Formula; Symmetry; System; Method; Remark; Energy of the overall reaction per atom removed [eV]
bulk SnF4; I4/mmm; etch reaction SnF4(s) + NH3(g) → SnF3(NH2)(g) + HF(g); HSE06-D3(BJ)//r2SCAN+rVV10; only r2SCAN+rVV10 has a lab check's verdict; 1.97
fluorinated monoclinic ZrO2(-111), with 18.0 F per nm²; -; "reaction Zr* + 4 F* + 2 HCl(g) → Zr vacancy + ZrF2Cl2(g) + 2 HF(g) at a top Zr atom (originally bonded to 6 F; already out on the surface, 6.4 Å from its lattice site), in a rebuilt form of the surface, 1.33 nm² cell"; RPBE//r2SCAN+rVV10; "r2SCAN+rVV10 missed its lab check on which materials etch; the surface has many rebuilt forms, and lower ones may exist; the surface is metastable, as it has a lower form"; 1.38
bulk solid phase of AlF3; R-3c; etch reaction AlF3(s) + 2 H2O(g) → AlF(OH)2(g) + 2 HF(g); r2SCAN+rVV10; -; 4.37